{"formula": "a-SiO2 with an OH site density of 4.1 sites/nm²", "case": "reaction O-[C4H12NSi]* + HfI4 → O-HfI3* + [C4H12NSi]I at a full inhibitor layer of bis(dimethylamino)dimethylsilane (bound by SiMe2(NMe2)2 + H* → SiC4H12N* + C2H7N; 2.1 per nm²), less one molecule per cell,, 1.45 nm² cell", "xc": "r2SCAN+rVV10", "remark": "one patch of a glass that a learned potential made; the reference layer relaxed to a lower form; the slab has a lower form", "Bader partial charge on the reacting O atom in the transition-state structure [e]": -1.58, "Bader partial charge on the reacting Si atom in the transition-state structure [e]": 2.84, "Bader partial charge on the reacting Hf atom in the transition-state structure [e]": 2.22, "Bader partial charge on the reacting I atom in the transition-state structure [e]": -0.53}